formula	symmetry	system	functional	result
Ca₂Au₃Zn₁₄	R3m	-	DFT-r2SCAN	ΔHf -0.30 eV/atom
O3-sodium cobalt oxide	R3̄m	-	DFT-r2SCAN	O₂ release energy 5.69 eV per molecule; mass of O₂ liberated in step 1 per unit mass of starting material 16.1 %
RbKCoO3	P21/m	-	r²SCAN+U	ΔHf -1.39 eV/atom
Na₂Nb₃B₁₀	P6/mmm	-	DFT-PBE	total magnetic moment per atom 0.00 μB/atom
NaMn₄AsTe₃	P4mm	-	r²SCAN+rVV10	mass per unit volume 4.57 g/cc; E_hull (compound itself excluded from the hull) 44 meV atom⁻¹; cohesive energy (E_coh) 3.42 eV/atom
Tl2BiSbO4	C2	-	r²SCAN+rVV10	shear modulus of elasticity 16 GPa; E 40 GPa
RaNiMn2O6	Cm	transition: Curie	r²SCAN+U fit to orders	mean-field TC from exchange constants fitted to the energies of magnetic configurations 100 K; magnon bandwidth W from a fit to the energies of magnetic configurations 28 meV
Li₅GaO₄ (pentalithium gallate)	P4̄2m	-	r²SCANh	ΔHf -1.99 eV/atom
Zr6CCl14	Cmce	-	r²SCAN+rVV10	ΔHf -2.14 eV/atom
SrPtSi	P63/mmc	-	DFT-PBE	total magnetic moment per atom 0.00 μB/atom
NaCeTe₂	I4₁/amd	-	DFT-r2SCAN	cell volume per atom 33.8 Å^3/atom
CsKLaNbO₅	P4/nmm	-	DFT-r2SCAN	calculated bandgap energy 4.38 eV
CoNi	R3̄m	-	DFT-r2SCAN	mass per unit volume 9.22 g/cc; E_hull (compound itself excluded from the hull) 31 meV atom⁻¹; cohesive energy (E_coh) 4.67 eV/atom; N(EF) 1.01 per eV per atom
Sr2HfSiO6	Fm-3m	-	DFT-r2SCAN	ΔHf -3.38 eV/atom
VTc	Pm-3m	-	DFT-r2SCAN	ΔHf -0.45 eV/atom
SiAs₂O₅	P4̄2₁m	-	DFT-HSE06	calculated bandgap energy 4.74 eV